Q: What does r2SCAN meta-GGA give for CaY2O4 (space group Fd-3m, no. 227)?
A: The G_VRH is 49.20 GPa, the Young's modulus E in the Hill approximation is 129.9 GPa, the C11 is 166.6 GPa, the C12 is 97.84 GPa, the C44 is 62.58 GPa and the Hill-averaged Poisson ratio is 0.321.

Task: estimate the TM result for SrCu2O4 (space group I41/a, no. 88).
Answer: computed largest E_g near the Fermi energy 0.883 eV and computed HOMO-LUMO energy gap ΔE_HL 0.883 eV

Q: What does r2SCAN+rVV10 give for Ti2ZrMoSeS7 (space group Cm, no. 8)?
A: The formation energy per atom is -1.38 eV atom⁻¹.

Q: What does r2SCAN meta-GGA give for O substituting for N in Hf2ZrN (space group Cmmm) (1 in 9)?
A: The unit-cell parameter a is 4.867 Å, the b-axis lattice constant is 9.052 Å, the unit cell dimension c is 3.200 Å, the ⟨d⟩ from the doped site to its 6 NNs is 2.283 Å and the change in cell volume per atom is -0.215 %.

Task: estimate the DFT (PBEsol) result for a neutral interstitial nitrogen atom in Au6Si (space group P4/mmm, no. 123) (28-atom supercell, Si-rich conditions) (remark: doubtful).
Answer: defect formation enthalpy ΔH_f 2.14 eV

Q: What does DFT (PBEsol) give for a neutral rhodium-on-gold antisite in RhAuCu2 (space group P4/mmm, no. 123) (relative to the pure elements, supercell of 32 atoms)?
A: The defect formation enthalpy ΔH_f is 0.63 eV.

Q: What does r2SCAN meta-GGA give for Co21B6Sn2 (space group Fm-3m, no. 225)?
A: The DOS near E_F (about ±0.4 eV) is 0.919 states/eV per atom, the spin polarization near the Fermi level is -55.84 % and the highest spin moment of any atom is 2.093 Bohr magnetons.

Task: estimate the r2SCAN-L result for germanium substituting for phosphorus (next to 3 Al and 1 In) in InAl5N3P3 (space group P3m1, no. 156) (1-in-12 replacement).
Answer: DOS near E_F (about ±0.4 eV) 0.086 states/eV per atom

Q: What does HSE06 hybrid DFT give for a (010)-oriented surface of MgCu2SiSe3Te (space group Cm, no. 8) (film thickness 12.2 Å)?
A: The ionization energy is 6.07 eV.

Q: What does r2SCAN+rVV10 give for YNi2Ga (space group P63/mmc, no. 194)?
A: The DOS near E_F (about ±0.4 eV) is 0.577 states/eV per atom.

Q: What does HSE06 hybrid DFT give for GeBiGaTe4 (space group C2/m, no. 12) (remark: doubtful: it includes the strain energy of another functional's geometry)?
A: The formation energy per atom is -0.15 eV atom⁻¹.

Task: estimate the SCAN+rVV10 result for TiIrGe (space group P-62c, no. 190).
Answer: DOS near E_F (about ±0.4 eV) 0.374 states/eV per atom

Q: What does DFT (PBEsol) give for Sc8C3N (space group R-3m, no. 166)?
A: The DOS near E_F (about ±0.4 eV) is 0.735 states/eV per atom.

Q: What does HSEsol give for Ir7Rh (space group Fm-3m, no. 225)?
A: The DOS near E_F (about ±0.4 eV) is 0.737 states/eV per atom.

Task: estimate the HSE06 hybrid DFT result for HfPdAgAl (space group F-43m).
Answer: DOS near E_F (about ±0.4 eV) 0.314 states/eV per atom

Task: estimate the DFT (PBEsol) result for Mn3Co5 (space group Pmm2) (remark: doubtful).
Answer: volume 10.2 Å³/atom

In the lab, undoped ZnSe0.5Te0.5 (alloy, F-43m) shows a band gap of 2.3 eV.
Task: estimate the PBE0 result for a neutral Te-on-Zn antisite (next to 3 Se and 1 Te) in Zn2SeTe (space group P3m1) (36-atom cell).
Answer: computed largest E_g near the Fermi energy 2.010 eV and computed HOMO-LUMO energy gap ΔE_HL 2.010 eV

Q: What does r2SCAN meta-GGA give for aluminum substituting for cadmium (site 2 of 4) in Cd4S3Se (space group P3m1, no. 156) (with 6.25% aluminum)?
A: The unit-cell parameter a is 4.198 Å, the unit cell dimension c is 13.74 Å, the ⟨d⟩ from the doped site to its 4 NNs is 2.392 Å and the change in cell volume per atom is -0.312 %.

Task: estimate the N12 result for a (010)-oriented surface of Ca2ZnNAs (space group P21/m, no. 11) (film thickness 3.8 Å).
Answer: ionization energy 2.51 eV

Task: estimate the SCAN+rVV10 result for K3RbCdP2 (space group R3m, no. 160).
Answer: volume 36.4 Å³/atom

Q: What does r2SCAN+D3(BJ) give for HfSn2S4Se2 (space group C2/m)?
A: The volume is 24.0 Å³/atom.

Task: estimate the HSE06 hybrid DFT result for a (010)-oriented surface of CdHgZn2Te4 (space group Cm, no. 8) (film thickness 8.8 Å).
Answer: CBM depth below vacuum 3.52 eV

Task: estimate the HISS result for the (010) surface of LaYPt2 (space group Amm2) (5.7 Å film).
Answer: computed E_gap 0.00 eV

Q: What does N12 give for Sb substituting for Cr in L12 CrPt3 (space group Pm-3m) (1 in 8) (remark: doubtful)?
A: The net spin magnetic moment per cell is 19.76 Bohr magnetons.

Task: estimate the DFT (PBEsol) result for a neutral missing hafnium atom (next to 8 Zn) in Hf4IrZn3 (space group Pmmm, no. 47) (calculated in a cell of 32 atoms).
Answer: DOS near E_F (about ±0.4 eV) 0.557 states/eV per atom

Task: estimate the SOGGA result for Mn2Ti3O8 (space group C2/m) (remark: not the ground state).
Answer: net spin moment 0.77 Bohr magnetons per atom

Q: What does HSEsol give for the (110) surface of MgNiSi (space group Pnma) (10.1 Å film) (remark: doubtful: it includes the strain energy of another functional's geometry)?
A: The surface energy per unit area is 1.85 J m-2.

Task: estimate the PET-OMat-S (machine-learned potential) result for MoW5Si2 (space group P-4m2, no. 115).
Answer: bulk modulus B 274 GPa

Q: What does HSE06 hybrid DFT give for the (110) surface of FeIrCo4 (space group Pmmm) (8.2 Å film) (remark: not the ground state; doubtful)?
A: The workfunction is 4.81 eV.

Q: What does MACE-MPA-0 (machine-learned potential) give for a (100)-oriented surface of TaNbWSi6 (space group Fmm2, no. 42) (film thickness 4.6 Å)?
A: The surface energy per unit area is 1.70 J m-2.

Q: What does r2SCAN+SOC give for a neutral native gallium interstitial in SrAg2GaSn (space group Imm2, no. 44) (relative to the pure elements, supercell of 25 atoms) (remark: doubtful: it includes the strain energy of another functional's geometry)?
A: The defect formation enthalpy ΔH_f is 1.31 eV.

Q: What does rev-vdW-DF2 give for S substituting for Te in Cd2HgSe2Te (space group Imm2) (1 in 5)?
A: The computed HOMO-LUMO energy gap ΔE_HL is 0.026 eV.